DFT results

Formula  Symmetry  System  lab value  Method  Remark  Result
ScIrSn  P4/nmm, #129  Zr atom occupying a Sc lattice site, 1 in 8  -  LAK  doubtful: the average over energy may be far from the value at the Fermi level itself, and can even change the other way  N(E) within ~0.4 eV of E_F 0.353 states/eV per atom
Ge7Si7C2  P1  Co substituting for Si (site 2 of 7), 1 in 14  -  r²SCAN  -  substitution energy 0.87 eV
chalcostibite copper antimony disulfide  Pnma, #62  -  band gap 1.5 eV  r2SCAN+D3(BJ)  -  calculated maximum bandgap in the neighbourhood of the Fermi energy 1.011 eV; calculated energy gap between occupied and unoccupied states 1.011 eV
HfTaGa  Ima2, #46  -  -  PBEsol  -  atomic volume 17.6 Å³/atom
germanium(IV) sulfide  Fdd2, #43  Ir atom occupying a Ge lattice site (site 1 of 2), 8.33% Ir  undoped GeS2 (phase not stated): band gap 3.4 eV  r²SCAN  -  calculated maximum bandgap in the neighbourhood of the Fermi energy 0.745 eV; calculated energy gap between occupied and unoccupied states 0.745 eV
LiSc2BiO6  R3  Sb substituting for Bi, 14.3% Sb  -  HSE06  -  lattice parameter a 5.348 Å; unit cell dimension c 14.53 Å; average distance from the impurity site to the 6 nearest atoms 1.994 Å; volumetric strain based on volume per atom -0.696 %
SrIr₂In₂  P4/nmm, #129  neutral Ir monovacancy (4-fold site), 30-atom cell  -  HSE06  -  N(E) within ~0.4 eV of E_F 0.362 states/eV per atom
layered LiRhO₂  R3̄m, #166  neutral Rh monovacancy, 28-atom cell  -  PBEsol  -  net spin magnetisation per cell 3 μ_B; largest on-site spin moment 0.270 μ_B
ordered In₀.₂₅Al₀.₇₅As(112̄0)  P3m1, #156  8.2 Å film  -  HSE06  -  electron affinity 3.51 eV
SnSi₃CGe₃  Pmm2, #25  N atom occupying a C lattice site, 1 in 4  -  r²SCAN  -  substitution energy -1.52 eV
CsK₂Cr₃Te₆  C2/m, #12  -  -  vdW-DF-cx  -  largest on-site spin moment 3.221 μ_B
FrCrSe2  R3m  (11-20) surface, 7.7 Å film  -  r²SCAN  -  electron affinity 2.21 eV
In₂Ga₅P₂As₅  P1, #1  Ge atom occupying an In lattice site (next to 4 As), 1 in 4  -  vdW-DF  doubtful: it includes the strain energy of another functional's geometry  substitution energy 0.84 eV
Sc₈Pd₄AgHgIn₂  P2/m, #10  -  -  SevenNet-l3i5 (machine-learned potential)  -  G_VRH 14.06 GPa; VRH Young's modulus 39.91 GPa; maximum zone-centre vibrational frequency of the computational cell 217.0 cm⁻¹; energy of mixing ΔE_mix (reference states: Sc₄Pd₂AgIn and Sc₄Pd₂HgIn, both in space group R3̄m) 2.747 meV atom⁻¹; Poisson's ratio ν_H in the Hill approximation 0.420; v_L (polycrystal) 3.858 km/s
Ta₅VCr₂  I4/mmm, #139  -  -  r²SCAN  -  N(E) within ~0.4 eV of E_F 1.233 states/eV per atom; G_VRH 32.42 GPa; VRH Young's modulus 92.47 GPa; maximum zone-centre vibrational frequency of the computational cell 258.7 cm⁻¹; energy of mixing ΔE_mix (reference states: V₃Cr and Ta₃Cr, both in space group P4/mmm) 18.88 meV atom⁻¹; Poisson's ratio ν_H in the Hill approximation 0.426
chalcopyrite ZnSiAs2  I-42d  Hf substituting for Zn, 25% Hf  -  HSE06  -  calculated energy gap between occupied and unoccupied states 0.000 eV
thortveitite-type yttrium pyrosilicate  -  Mo atom occupying a Si lattice site, 1 in 6  -  r2SCAN+rVV10  -  calculated energy gap between occupied and unoccupied states 2.019 eV
ZnS  Cm  C substituting for S (site 4 of 5), 1 in 20  -  LDA  doubtful: the moment doesn't fit the electron count, so bands are partly filled on this k-mesh  net spin magnetisation per cell 1.766 μ_B; largest on-site spin moment 0.877 μ_B
La₂NiAg  P2₁/m, #11  -  -  PBEsol  -  N(E) within ~0.4 eV of E_F 0.903 states/eV per atom
scandium digermanide  Cmcm, #63  -  -  PBEsol  -  N(E) within ~0.2 eV of E_F 0.381 states/eV per atom
Ta₂Ni₃Zn  P6₃/mmc, #194  W atom occupying a Ta lattice site, 1 in 12  -  r²SCAN  -  substitution energy 0.60 eV
Hf₂C(112̄0)  R3̄m, #166  8.2 Å film  -  MVS  -  N(E) within ~0.2 eV of E_F 0.634 states/eV per atom
Ag₂Cu₃Al₈  Cmmm, #65  -  -  HSE06  -  calculated band gap E_g 0.00 eV
HfTi₂C₂N  I4mm, #107  neutral H in an interstitial position, 30-atom cell, from the pure elements  -  r2SCAN+SOC  doubtful: it includes the strain energy of another functional's geometry  E_form 1.16 eV